Computed values

1. Hf2CoP (space group P21/m): GGA-PBE average distance between Hf and its 7 nearest neighbours 2.723 Å